Calculated properties

Calculations on an ordered monolayer of the carboxylic acid C3H6O2 (R-COOH → RCOO* + ½ H2, R = ethyl) on pristine Ag(111) (molecular coverage 4.63 nm⁻², 1 per periodic cell) with rev-vdW-DF2 (remark: not checked against measurements) yield an average reaction energy per adsorbate (uncoated surface and gas as reference, negative = favourable) of -0.38 eV, an energy change per unit area on reaction of the gas with the uncoated surface (negative if energy is released) of -1.8 eV/nm² and a WF of the uncoated surface of 4.77 eV.
With r²SCAN+rVV10 on rev-vdW-DF2 geometries, we obtain for an ordered monolayer of the thiol C8H18S (R-SH → RS* + ½ H2, R = octyl) on unfunctionalized NiAl(110) (molecular coverage 4.33 nm⁻², 1 per periodic cell) (remark: not checked against measurements) an average reaction energy per adsorbate (uncoated surface and gas as reference, negative = favourable) of -1.83 eV and a WF of the uncoated surface of 4.90 eV.
With BEEF-vdW on rev-vdW-DF2 geometries, we obtain for an ordered monolayer of the thiol C6H5F9S (R-SH → RS* + H*, R = 1H,1H,2H,2H-perfluorohexyl, H* on a surface anion) on clean rutile SnO2(110) (molecular coverage 3.11 nm⁻², 2 per periodic cell) (remark: not checked against measurements; sensitive to the slab's thickness) an average reaction energy per adsorbate (uncoated surface and gas as reference, negative = favourable) of -1.81 eV.
Calculations on an ordered monolayer of the carboxylic acid C12H24O2 (R-COOH → RCOO* + H*, R = undecyl, H* on a surface anion) on unfunctionalized GaN(10-10) (molecular coverage 4.06 nm⁻², 2 per periodic cell) with r²SCAN+rVV10 on rev-vdW-DF2 geometries (remark: not checked against measurements) yield an average reaction energy per adsorbate (uncoated surface and gas as reference, negative = favourable) of -4.15 eV.